Computed values

Cs2Li3Br5 [C2/m] by HSE06 hybrid DFT -> mean nearest-neighbour (NN) distance of lithium for a coordination number of 4 2.634 Å
Li2AgI3 [Cmc2_1] by DFT (PBEsol) -> mean nearest-neighbour (NN) distance of lithium for a coordination number of 4 2.739 Å
Cs2NaLi2Br5 [C2/m] by HSE06 hybrid DFT -> mean nearest-neighbour (NN) distance of lithium for a coordination number of 4 2.549 Å, mean nearest-neighbour (NN) distance of sodium for a coordination number of 4 3.015 Å